First-principles data

- a-InGaZnO4 at a low density of 5.53 g/cm³, O atom (bonded to 3 Ga; to 3 Ga and 1 Zn without the defect; 2.98 Å from the defect) at interstitial H (charge -1; as H on metal; nearest metals Zn at 1.7 Å, In at 1.9 Å, Ga at 3.1 Å, Ga at 3.4 Å and Zn at 3.4 Å): r²SCAN (remark: such values missed their lab check; a learned potential made the glass; usually not the lowest form at this charge) ¹⁷O NMR quadrupolar coupling parameter C_Q 4.72 MHz, asymmetry parameter η of the electric field gradient tensor 0.11